First-principles data

Formula; Space group; Theory; Remark; Energy of mixing ΔE_mix (reference states: InGa2N3 and InGa2As3, both in space group Cmc21) [meV/atom]
monoclinic Ga4In2As5N; Cm, No. 8; PBE; doubtful: the cell and its end members may not have kept one structure; 122.6